Calculated properties

Within HSE, HfNb2Mo3 (space group Cmmm) is found to have a lowest optical phonon at the zone centre (negative if imaginary) of 109.5 cm⁻¹.